Calculated properties

MoW2O9 (space group #65), -1% biaxial strain parallel to (010) / PET-MAD-S 1.6 (machine-learned potential) / strain energy Es 4.426 meV/atom / avg. in-plane stress (+ = tension) -4.798 GPa